DFT results

Q: What does PET-MAD-S 1.6 (machine-learned potential) give for Li4Mg3Cd in R-3m?
A: The energy of formation is -0.11 eV per atom.

Task: estimate the PBE+D3(BJ) result for BaSrH3NO6 in P-6 (remark: doubtful).
Answer: hole mass (harmonic mean over directions) 4.030 m_e

Q: What does DFT-PBE give for Ge replacing Ga (Ge_Ga) in InGaO3 in R32 (with 12.5% germanium)?
A: The lattice constant a is 5.367 Å, the lattice constant c is 14.13 Å, the mean distance from the doped site to its 6 nearest neighbours is 1.985 Å and the change in volume per atom is 0.883 %.

Task: estimate the PET-MAD-S 1.6 (machine-learned potential) result for Na2AgAs in Cmcm.
Answer: energy of formation -0.48 eV per atom

Q: What does DFT-PBE give for the MoRu (11-20) surface in P-6m2 (t_film = 6.9 Å)?
A: The work function is 4.13 eV.

Task: estimate the DFT-r2SCAN result for a neutral C vacancy (V_C) (site 8 of 8) in ordered Sn0.125Si0.875C in Cm (calculated in a cell of 32 atoms).
Answer: mean outward shift of the defect site's first shell of neighbours -0.007 Å and largest shift of a host atom 0.550 Å

Task: estimate the AM05 result for Mg3Zn3Te2Se4 in Cm.
Answer: mean electron mass 0.13 electron masses

Q: What does DFT-PBE give for Ba3Pd6P3Sb2As in Cm?
A: The density of states within about 0.4 eV of the Fermi level is 0.420 states/eV per atom.

Q: What does optB88-vdW give for GaAlPN in I2_12_12_1?
A: The hole mass (harmonic mean over directions) is 1.623 m_e.

Q: What does DFT-r2SCAN give for a neutral Ti vacancy (V_Ti) (next to 4 Ni, 2 Pt, 5 Si and 4 Ti) in Ti2PtNiSi2 in Pmc2_1 (24-atom cell, μi = μi(pure element)) (remark: doubtful: it includes the strain energy of another functional's geometry)?
A: The defect formation energy is 3.42 eV.

Q: What does EAM (force field) give for Co2AgCu4 in C2/m?
A: The lowest optical phonon at the zone centre (negative if imaginary) is 80.02 cm⁻¹.

Q: What does r2SCAN+SOC give for the (11-20) surface of TiHfCN in R3m (4.7 Å film)?
A: The work function is 3.48 eV.

Task: estimate the DFT-PBE result for the CoCu2 (001) surface in I4/mmm (t_film = 5.6 Å).
Answer: surface energy 1.49 J/m²

Q: What does DFT-PBEsol give for the Pt2Si3 (0001) surface in P6_3/mmc (t_film = 6.0 Å)?
A: The mean distance to the nearest neighbour is 2.401 Å, the distance between the film's outermost nuclei is 3.993 Å and the shortest distance between two atoms is 2.344 Å.

In the lab, Ga0.2Al0.8Sb (alloy, F-43m) shows a band gap of 1.49 eV (300 K, cast ingot, p-type 8.6e17 to 2.8e18 cm-3, optical).
Task: estimate the SCAN result for the ordered Ga0.2Al0.8Sb (100) surface in Imm2 (t_film = 6.5 Å).
Answer: calculated band gap 0.20 eV

Task: estimate the DFT-PBEsol result for Al4Zr3C6 in R-3m.
Answer: lattice constant a 3.326 Å and lattice constant c 48.92 Å